- RhPt in R-3m: BLYP (remark: doubtful: it includes the strain energy of another functional's geometry) enthalpy of formation 0.0 eV atom⁻¹
- Li-Pd-Al compound Li₂PdAl in #216, (110) surface, 4.3 Å thick layer: DFT-PBEsol (remark: doubtful: it includes the strain energy of another functional's geometry) surface formation energy 0.9 J m-2
- Al3Sn in I4/mmm, neutral Sn vacancy, 32-atom cell: DFT-r2SCAN D(E) averaged from about 0.4 eV below to about 0.4 eV above EF 0.405 states/eV per atom
- AsIn₃Sb₂(010) surface in #44, 13.5 Å thick layer: PBE+D4 EA 4.2 eV
- MnZnF₄ (manganese zinc fluoride) in #65: PBE+U maximum local spin moment 4.727 μB
- HfTiSi₂ (hafnium titanium silicide) in #11, at a (100) biaxial strain of +3%, indices referred to the ordered structure's axes: DFT-r2SCAN D(E) averaged from about 0.4 eV below to about 0.4 eV above EF 0.366 states/eV per atom
- Ge₂PbSi in #160: DFT-PBEsol volume 26 A^3/atom
- Hf₃Zr₂N₅ (hafnium zirconium nitride) in #71: DFT (LDA) D(E) averaged from about 0.2 eV below to about 0.2 eV above EF 0.292 states/eV per atom
- C₂SiSn(11-20) surface in #156, 8.4 Å thick layer: DFT-PBE EA 4.5 eV
- LaSbTe in P4/nmm, (100) surface, 6.5 Å film: DFT-PBEsol D(E) averaged from about 0.2 eV below to about 0.2 eV above EF 0.772 states/eV per atom
- In2GaAs3 in Imm2, (100) surface, 4.2 Å film: DFT-PBEsol calculated minimum direct band gap 1.602 eV
- SnPb₃O₄ (tin lead oxide), freestanding sheet: r2SCAN+rVV10 (remark: doubtful) ionization potential 5.3 eV
- cubic AlP: DFT-PBEsol calculated minimum direct band gap 3.149 eV [experiment: smallest direct gap = 3.56 eV (300 K)]
- Ni-Fe compound Ni₃Fe in #139, Ga dopant on a Fe site (Ga_Fe), 1 in every 8 substituted: DFT-PBE substitutional energy -0.6 eV
- B₄NP₃ in #215: DFT-r2SCAN me* 0.45 m_0
- Cl₅Eu₄F₃ in #215: DFT-PBEsol (remark: doubtful: the cell and its end members may not have kept one structure) formation energy referenced to the Fm-3m phases of EuF₂ and EuCl₂ 143.9 meV per atom